At the HISS level, AgCuAsO4 (I-4, No. 82) (+4.5% [100]/[001] shear strain) shows a magnetic moment of 0.14 μB per atom.
At the PBEsol level, CaRh2TlPb (I4mm, No. 107) (at 5 GPa) shows a density of states within about 0.2 eV of the Fermi level of 0.432 states/eV per atom.
According to GLLB-SC, Mg3Se2Te (Imm2, No. 44) has a computed band gap of 4.02 eV.
According to PET-OMAD-S (machine-learned potential), CsKGa2S4 (I422, No. 97) has a volume of 25.0 Å³ per atom.
According to r2SCAN+D3(BJ), TaAs (P-62m) has a volume of 19.6 Å³ per atom.
According to PET-OMAD-S (machine-learned potential), PtAu3 (P4/mmm) has a volume of 16.4 Å³ per atom.
According to r2SCAN, Ti3MgN2 (P63/mmc) has a volume of 12.9 Å³ per atom.
At the HSE06 level, Cs3AuCl2 (I4/mmm, No. 139) shows a volume of 46.0 Å³ per atom.
At the PBEsol level, InAl3SbAs3 (P3m1) (-1.5% biaxial strain in the (10-10) plane) shows a volume of 25.1 Å³ per atom.
According to HISS, Pt4Te4SSe3 (Cm, No. 8) has a computed band gap of 0.00 eV.
According to SevenNet-l3i5 (machine-learned potential), Rh2CuZn3 (Cmmm) has a shear modulus (Hill average) of 39.74 GPa, a Young's modulus (Hill average) of 109.5 GPa, a Poisson's ratio (Hill average) of 0.378, a longitudinal speed of sound in a polycrystal of 4.629 km/s, a transverse speed of sound in a polycrystal of 2.050 km/s and an elastic Debye temperature of 288.4 K.
According to r2SCAN+D3(BJ)-ATM, BaSrAuZn (R3m, No. 160) has a density of states within about 0.2 eV of the Fermi level of 0.861 states/eV per atom and a mean Fermi velocity of 3.734 10⁵ m/s.